First-principles data

[HSE06 with spin-orbit coupling where it matters, averaged at 300 K, over all directions] orthorhombic Ag2GeTe2S (Cmc21): ⟨m_h*⟩ (HSE06) = 1.16 m₀